NaCl-type BaSe, (001) slab, 6.7-Å-thick slab
functional: r2SCAN+D3(BJ)
ionization potential: 4.4 eV
measured: BaSe (cubic, Fm-3m): ionisation energy = 4.7 eV (298 K, photoelectric threshold)

Ge2STe in Cm, (010) surface, 8.1 Å film
functional: MS2
ionization potential: 5.1 eV

LaYO3 in No. 156, (11-20) slab, 7.6-Å-thick slab
functional: r²SCAN
ionization potential: 4.3 eV

Mg2ZnO3 in I4/mmm, (001) surface, 6.3 Å film
functional: PBE0@PBE
ionization potential: 6.5 eV